A Ga atom (bonded to 4 O at 1.80 to 1.89 Å; 3.4 Å from the defect's centre; 3.4 Å into the amorphous InGaZnO4 from the interface) at an O vacancy with added F (charge +1; 4.0 Å into the amorphous InGaZnO4 from the interface) in a stack of a-SiO2-coated a-InGaZnO4 (model structure 2) was studied in PBEsol ΔSCF on HSE06 geometries (remark: atoms' shifts narrowly missed their lab check; one small model of the interface; includes a wider rearrangement of the stack; atoms move off their sites), where its core-level shift (CLS) of Ga 2p from its mean binding energy inside the pristine (defect-free) amorphous InGaZnO4 equals 0.14 eV, its gallium 2p chemical shift excluding final-state screening, referred to the average photoemission line inside the amorphous InGaZnO4 film without the defect equals 0.14 eV and its ΔBE(Ga 2p), final-state component, w.r.t. avg. BE inside defect-free a-InGaZnO4 equals 0.00 eV.
Within r2SCAN ΔSCF, a Ga atom (neighbours O at 1.82, 1.82, 1.86 and 1.90 Å; nearest metal Ga at 3.17 Å) in amorphous In-Ga oxide (In:Ga = 3:1) (defect-free, quenched sample 7) (remark: not checked against measurements; a learned potential made the glass) is found to have a core-electron binding energy shift ΔCEBE of Ga 2p from the Ga mean in the defect-free film of -0.36 eV.
A Ga atom (neighbours O at 1.86, 1.96, 1.97 and 2.31 Å; H at 1.55 Å; nearest metal Zn at 2.84 Å; 1.55 Å from the defect) at an O vacancy holding two H (charge 0; as two H on metals; the missing O was bonded to 1 In and 2 Ga; nearest metals Ga at 2.0 Å, Ga at 2.2 Å, In at 2.7 Å, In at 3.4 Å and In at 3.6 Å) in a-In–Ga–Zn–O with cation ratio In:Ga:Zn = 3:1:1 was studied in LAK ΔSCF on r2SCAN geometries (remark: not checked against measurements; a learned potential made the glass), where its core-electron binding energy shift ΔCEBE of Ga 2p from the Ga mean in the defect-free film equals -0.07 eV.
Within r2SCAN ΔSCF, a Ga atom (neighbours O at 1.89, 1.96, 2.10, 2.17 and 2.27 Å; H at 1.63 Å; nearest metal Ga at 2.97 Å; 1.63 Å from the defect) at interstitial H (charge -1; as H on metal; nearest metals Ga at 1.6 Å, Zn at 2.2 Å, Ga at 2.5 Å, Zn at 2.9 Å and Zn at 3.0 Å) in amorphous Ga-Zn oxide (Ga:Zn = 1:1) (remark: not checked against measurements; a learned potential made the glass; usually not the lowest form at this charge; without the cell's charged background, about 0.2 eV higher per unit of positive charge) is found to have a core-electron binding energy shift ΔCEBE of Ga 2p from the Ga mean in the defect-free film of -0.26 eV.
A Ga atom (neighbours O at 1.86, 1.87, 1.90, 1.91 and 2.22 Å; nearest metal Ga at 2.86 Å; 3.27 Å from the defect) at an O vacancy (charge +2; the missing O was bonded to 3 Ga; nearest metals Ga at 1.8 Å, Ga at 2.1 Å, Ga at 2.4 Å, Ga at 2.8 Å and Ga at 3.3 Å) in amorphous Ga2O3 was studied in r2SCAN ΔSCF (remark: not checked against measurements; a learned potential made the glass; the structure isn't a minimum in HSE06; includes a lasting rearrangement of the glass; without the cell's charged background, about 0.2 eV higher per unit of positive charge), where its core-electron binding energy shift ΔCEBE of Ga 2p from the Ga mean in the defect-free film equals 0.38 eV.
Within PBEsol ΔSCF on r2SCAN geometries, interstitial Rh in wurtzite GaN (P63mc) (charge -1, atom: Ga with 2 N at 1.87 to 1.91 Å and 1 Rh at 2.16 Å, 2.2 Å from the defect) (remark: such values missed their lab check, which had only other elements) is found to have a ΔBE(Ga 2p) vs. defect-free bulk of -0.50 eV.
Within r2SCAN ΔSCF, a Ga atom (neighbours O at 1.82, 1.85, 1.88 and 1.89 Å; nearest metal Ga at 2.79 Å) in a-In–Ga–Zn–O with cation ratio In:Ga:Zn = 2:3:1 (quenched sample no. 7, free of defects) (remark: not checked against measurements; a learned potential made the glass) is found to have a core-electron binding energy shift ΔCEBE of Ga 2p from the Ga mean in the defect-free film of -0.46 eV.
Within HSE06 ΔSCF on r2SCAN geometries, a Ga atom (neighbours O at 1.80, 1.84 and 1.85 Å; H at 1.68 Å; nearest metal Zn at 2.93 Å; 1.68 Å from the defect) at an O vacancy holding one H (charge +1; as H on metal; the missing O was bonded to 1 Ga and 2 Zn; nearest metals Ga at 1.8 Å, Zn at 1.9 Å, Zn at 2.6 Å, Zn at 3.4 Å and Ga at 3.4 Å) in amorphous gallium zinc oxide with an atomic Ga:Zn ratio of 1:2 (remark: not checked against measurements; a learned potential made the glass; without the cell's charged background, about 0.2 eV higher per unit of positive charge) is found to have a core-electron binding energy shift ΔCEBE of Ga 2p from the Ga mean in the defect-free film of 0.11 eV.
Within PBEsol ΔSCF on HSE06 geometries, a Ga atom (bonded to 3 N at 1.97 to 2.07 Å and 1 Ga at 2.65 Å; 1.9 Å from the defect's centre; 4.5 Å into the GaN from the interface) (the higher in binding energy of 2 such) at an N vacancy (charge -1; 3.4 Å into the GaN from the interface) in a stack of SiO2/GaN(1-100) (remark: atoms' shifts narrowly missed their lab check; one small model of the interface) is found to have a Ga 2p binding energy shift with respect to the same atom without the defect of -0.89 eV, an initial-state Ga 2p binding energy shift relative to the same atom in the defect-free structure of -0.43 eV and a screening part of the defect-induced Ga 2p core-level shift (same atom, with vs. without the defect) of -0.46 eV.
Within LAK ΔSCF on r2SCAN geometries, a Ga atom (neighbours O at 1.89, 1.92, 1.97 and 2.13 Å; H at 1.68 Å; nearest metal Ga at 3.02 Å; 1.68 Å from the defect) at an O vacancy with one H 3.6 Å away (charge -1; as H on metal; the missing O was bonded to 1 In and 2 Ga; the metals nearest to the vacant site are In at 1.5 Å, Ga at 1.7 Å, In at 2.5 Å, Ga at 3.0 Å and Ga at 3.3 Å) in amorphous In-Ga oxide (In:Ga = 1:2) (remark: not checked against measurements; a learned potential made the glass; metals trap two of the electrons, and in HSE06 such forms are almost never as stable as charge +1; without the cell's charged background, about 0.2 eV higher per unit of positive charge) is found to have a core-electron binding energy shift ΔCEBE of Ga 2p from the Ga mean in the defect-free film of 0.08 eV.
Within PBEsol ΔSCF on r2SCAN geometries, a defect pair of the hydrogen interstitial and selenium at the arsenic position (H_i–Se_As) in cubic GaAs (charge 0, atom: Ga with 1 H at 1.62 Å and 3 As at 2.42 Å, 1.6 Å from the defect) (remark: such values missed their lab check, which had only other elements; one k-point can split like atoms by about 0.3 eV) is found to have a ΔBE(Ga 2p) vs. defect-free bulk of -0.43 eV.
Within HSE06 ΔSCF on r2SCAN geometries, a Ga atom (neighbours O at 1.85, 1.86 and 1.87 Å; H at 1.56 Å; nearest metal In at 3.12 Å; 1.56 Å from the defect) at interstitial H (charge -1; as H on metal; nearest metals Ga at 1.6 Å, Zn at 2.6 Å, Ga at 2.8 Å, Zn at 2.9 Å and In at 3.0 Å) in a-In–Ga–Zn–O with cation ratio In:Ga:Zn = 1:2:1 (remark: not checked against measurements; a learned potential made the glass; usually not the lowest form at this charge; includes a lasting rearrangement of the glass; without the cell's charged background, about 0.2 eV higher per unit of positive charge) is found to have a core-electron binding energy shift ΔCEBE of Ga 2p from the Ga mean in the defect-free film of -0.64 eV.
A Ga atom (neighbours O at 1.89, 1.90, 1.97 and 1.99 Å; H at 1.70 Å; nearest metal Zn at 2.76 Å; 1.7 Å from the defect) at an O vacancy with one H 2.4 Å away (charge -1; as H on metal; the missing O was bonded to 3 Ga; the metals nearest to the vacant site are Ga at 1.5 Å, Ga at 1.7 Å, Ga at 2.1 Å, Ga at 3.1 Å and Zn at 3.4 Å) in amorphous gallium zinc oxide with an atomic Ga:Zn ratio of 5:1 was studied in HSE06 ΔSCF on r2SCAN geometries (remark: not checked against measurements; a learned potential made the glass; metals trap two of the electrons; without the cell's charged background, about 0.2 eV higher per unit of positive charge), where its core-electron binding energy shift ΔCEBE of Ga 2p from the Ga mean in the defect-free film equals -0.24 eV.
Within HSE06 ΔSCF on r2SCAN geometries, tantalum at the gallium position (Ta_Ga) in CuAu-type InGaAs2 (In and Ga in alternate (001) planes (the real alloy is mostly random), charge +2, atom: Ga with 4 As at 2.46 to 2.56 Å, 4.2 Å from the defect) (remark: such values missed their lab check, which had only other elements; one k-point can split like atoms by about 0.3 eV) is found to have a ΔBE(Ga 2p) vs. defect-free bulk of 0.49 eV.
A Ga atom (with a share of the trapped electrons; neighbours O at 1.90, 1.90 and 1.91 Å; nearest metal In at 2.65 Å; 1.7 Å from the defect) at an O vacancy holding one H (charge -1; as H on metal; the missing O was bonded to 1 In and 2 Ga; nearest metals Ga at 1.7 Å, In at 1.8 Å, Ga at 2.2 Å, Ga at 3.2 Å and Ga at 3.3 Å) in amorphous indium gallium oxide with an atomic In:Ga ratio of 1:5 was studied in HSE06 ΔSCF on r2SCAN geometries (remark: not checked against measurements; a learned potential made the glass; metals trap two of the electrons, and in HSE06 such forms are almost never as stable as charge +1; without the cell's charged background, about 0.2 eV higher per unit of positive charge), where its core-electron binding energy shift ΔCEBE of Ga 2p from the Ga mean in the defect-free film equals -0.69 eV.
A metal with a share of the trapped electrons at an O vacancy (charge 0) in a-In–Ga–Zn–O with cation ratio In:Ga:Zn = 2:1:3 was studied in LAK ΔSCF on r2SCAN geometries (remark: not checked against measurements; a learned potential made the glass; some sites may ionize in a larger cell), where its Ga 2p ⟨ΔEb⟩ over 7 Ga sites (zero at the mean Ga binding energy of the film without defects) equals -0.65 eV, its Ga 2p XPS binding-energy shift from the element's average in the defect-free film (lowest of 7 sites occupied by Ga) equals -1.42 eV, its Ga 2p core-level binding energy shift relative to the Ga average in the defect-free film (maximum over 7 sites where the atom is Ga) equals -0.39 eV and its 1-sigma scatter of the Ga 2p core-electron binding energy shift (ΔCEBE) across 7 sites where the atom concerned is gallium equals 0.35 eV.
Within r2SCAN ΔSCF, a Ga atom (neighbours O at 1.81, 1.82 and 1.89 Å; H at 1.65 Å; nearest metal In at 3.30 Å; 1.65 Å from the defect) at an O vacancy holding two H (charge 0; as two H on metals; the missing O was bonded to 2 In and 1 Ga; nearest metals Ga at 1.9 Å, In at 2.0 Å, In at 2.1 Å, In at 3.4 Å and In at 3.8 Å) in amorphous indium gallium oxide with an atomic In:Ga ratio of 2:1 (remark: not checked against measurements; a learned potential made the glass; the structure isn't a minimum in HSE06; includes a lasting rearrangement of the glass) is found to have a core-electron binding energy shift ΔCEBE of Ga 2p from the Ga mean in the defect-free film of -0.14 eV.
Within LAK ΔSCF on r2SCAN geometries, a Ga atom (with a share of the trapped electrons; neighbours O at 1.90, 1.90 and 1.97 Å; nearest metal In at 2.71 Å; 1.44 Å from the defect) at an O vacancy with one H 2.1 Å away (charge -1; as H on metal; the missing O was bonded to 1 In and 2 Ga; the metals nearest to the vacant site are Ga at 1.4 Å, In at 1.7 Å, Ga at 2.5 Å, Ga at 3.4 Å and Ga at 3.4 Å) in amorphous indium gallium oxide with an atomic In:Ga ratio of 1:1 (remark: not checked against measurements; a learned potential made the glass; the structure isn't a minimum in HSE06; metals trap two of the electrons, and in HSE06 such forms are almost never as stable as charge +1; without the cell's charged background, about 0.2 eV higher per unit of positive charge) is found to have a core-electron binding energy shift ΔCEBE of Ga 2p from the Ga mean in the defect-free film of -0.49 eV.
The nearest metal to an H on metal at interstitial H (charge -1) in amorphous In-Ga-Zn oxide (In:Ga:Zn = 3:1:2) was studied in HSE06 ΔSCF on r2SCAN geometries (remark: not checked against measurements; a learned potential made the glass; without the cell's charged background, about 0.2 eV higher per unit of positive charge; some sites aren't minima in HSE06; some sites include a lasting rearrangement of the glass; most sites probably have a lower form), where its Ga 2p ⟨ΔEb⟩ over 5 Ga sites (zero at the mean Ga binding energy of the film without defects) equals -0.05 eV, its Ga 2p XPS binding-energy shift from the element's average in the defect-free film (lowest of 5 sites occupied by Ga) equals -0.36 eV, its Ga 2p core-level binding energy shift relative to the Ga average in the defect-free film (maximum over 5 sites where the atom is Ga) equals 0.21 eV, its Zn 2p ⟨ΔEb⟩ over 13 Zn sites (zero at the mean Zn binding energy of the film without defects) equals 0.03 eV, its Zn 2p XPS binding-energy shift from the element's average in the defect-free film (lowest of 13 sites occupied by Zn) equals -0.42 eV and its Zn 2p core-level binding energy shift relative to the Zn average in the defect-free film (maximum over 13 sites where the atom is Zn) equals 0.55 eV.
Within r2SCAN ΔSCF, a Ga atom (with a share of the trapped electrons; neighbours O at 1.89, 1.90 and 2.06 Å; nearest metal Ga at 2.43 Å; 1.8 Å from the defect) at an O vacancy (charge 0; the missing O was bonded to 3 Ga; nearest metals Ga at 1.3 Å, Ga at 1.8 Å, Ga at 2.9 Å, Zn at 3.4 Å and Ga at 3.5 Å) in amorphous gallium zinc oxide with an atomic Ga:Zn ratio of 2:1 (remark: not checked against measurements; a learned potential made the glass; includes a lasting rearrangement of the glass) is found to have a core-electron binding energy shift ΔCEBE of Ga 2p from the Ga mean in the defect-free film of -0.46 eV.
Within HSE06 ΔSCF, a Ga atom (bonded to 3 O at 1.80 to 1.94 Å and 1 N at 1.85 Å; bonded to the added N; 0.7 Å into the amorphous InGaZnO4 from the interface) at an O vacancy with 2 N in place of 2 O beside it (charge +2; 0.8 Å into the amorphous InGaZnO4 from the interface) in a stack of a-Al2O3/a-InGaZnO4 stack (remark: atoms' shifts narrowly missed their lab check; one small model of the interface; includes a wider rearrangement of the stack) is found to have a Ga 2p binding energy shift with respect to the same atom without the defect of 0.78 eV.
A Ga atom (bonded to 5 O at 1.85 to 2.20 Å; 3.3 Å from the defect's centre; 4.1 Å into the amorphous InGaZnO4 from the interface) at interstitial H (charge +1; 6.8 Å into the amorphous InGaZnO4 from the interface) in a stack of a-HfO2/a-InGaZnO4 stack was studied in PBEsol ΔSCF on HSE06 geometries (remark: atoms' shifts narrowly missed their lab check; one small model of the interface), where its core-level shift (CLS) of Ga 2p from its mean binding energy inside the pristine (defect-free) amorphous InGaZnO4 equals 0.51 eV, its gallium 2p chemical shift excluding final-state screening, referred to the average photoemission line inside the amorphous InGaZnO4 film without the defect equals 0.48 eV and its ΔBE(Ga 2p), final-state component, w.r.t. avg. BE inside defect-free a-InGaZnO4 equals 0.03 eV.
A Ga atom (bonded to 3 N at 1.88 Å and 1 H at 1.95 Å; bonded to the added H; 4.3 Å into the GaN from the interface at the Ga face (0001) of GaN) at interstitial H (charge +1; 2.4 Å into the GaN from the interface at the Ga face (0001) of GaN) in a stack of fully strained Al0.25Ga0.75N epilayer on GaN(0001) was studied in HSE06 ΔSCF (remark: atoms' shifts narrowly missed their lab check; one small model of the interface; the alloy is an ordered stand-in), where its Ga 2p binding energy shift with respect to the same atom without the defect equals 1.16 eV.
A Ga atom (neighbours O at 1.87, 1.90, 1.92 and 2.01 Å; H at 1.78 Å; nearest metal Ga at 3.13 Å; 1.78 Å from the defect) at an O vacancy with one H 4.2 Å away (charge -1; as H on metal; the missing O was bonded to 1 In and 2 Ga; the metals nearest to the vacant site are Zn at 1.7 Å, In at 1.8 Å, In at 2.3 Å, In at 2.4 Å and Ga at 3.5 Å) in amorphous In-Ga-Zn oxide (In:Ga:Zn = 4:1:1) was studied in LAK ΔSCF on r2SCAN geometries (remark: not checked against measurements; a learned potential made the glass; metals trap two of the electrons, and in HSE06 such forms are almost never as stable as charge +1; without the cell's charged background, about 0.2 eV higher per unit of positive charge), where its core-electron binding energy shift ΔCEBE of Ga 2p from the Ga mean in the defect-free film equals -0.12 eV.